Calculated properties

| formula | space group | system | method | remark | single-atom gallium binding energy in the host [eV] |
|---|---|---|---|---|---|
| Ti4Ga2AlGe5 | I-4m2 | Ga_i defect | DFT (r2SCAN) | with one Al atom pushed out of its site, with the framework broken | -2.05 |
| Hf2Al4C5 | R-3m | Ga_i defect | DFT (r2SCAN) | with one Al atom pushed out of its site, with the framework broken | -1.34 |
| Ti3NbC | C2/m | Ga_i defect | DFT (r2SCAN) | with one Nb atom pushed out of its site, with the framework broken | -0.77 |
| wurtzite cadmium(II) telluride | P6_3mc | Ga_i defect | r²SCAN+rVV10 | may include the filling of a band | -1.97 |
| Zr3Ta2C5 | R-3m | Ga_i defect | DFT (r2SCAN) | with one C atom pushed out of its site, with the framework broken | -6.48 |